Computed values

zirconium tantalum nitride (Zr3Ta5N8) (space group No. 38), constrained to the Ta5Nb3N8 lattice
functional: HSE06 hybrid DFT
near-Fermi-level density of states (DOS, window half-width ≈ 0.4 eV): 0.255 states/eV per atom

Cd2STe (space group Pmc21)
functional: PET-OMat-S (machine-learned potential)
volume: 30.9 A^3/atom

intermetallic CoNi5 (space group No. 12)
functional: optB88-vdW
near-Fermi-level density of states (DOS, window half-width ≈ 0.2 eV): 1.290 states/eV per atom
spin polarization near EF: -75.70 %
largest local spin magnetic moment μ_spin: 1.662 μ_B

intermetallic CoAu3In3Sn (space group No. 25), alternating spin-up and spin-down (001) planes
functional: r2SCAN meta-GGA
calculated band gap: 0.00 eV